DFT results

polar orthorhombic (Pca21) HfO2 with Al on 6.25% of the cation sites and compensating vacancies on 1.56% of the O sites, (001) film at 0% biaxial strain, one quasi-random Hf30Al2O63 cell, uniform polarization reversal with the polar and spacer layers swapping roles | DFT-r2SCAN (remark: not checked against measurements) | switching barrier: 44.5 meV per formula unit | energy of the reversed state relative to the start, with the dopants left in place: 20.1 meV per formula unit | spontaneous polarization (half the charge switched along c): 41.1 μC/cm²
wurtzite-structure AlN with an overall cation-site In fraction of 8.33% and the dopants placed only in every other basal plane, stress-free Al₄₄In₄N₄₈ supercell, lowest-barrier unconstrained polarization reversal pathway found in 48 f.u. | HSE06 on r2SCAN+rVV10 geometries (remark: not checked against measurements) | switching barrier: 91.4 meV per formula unit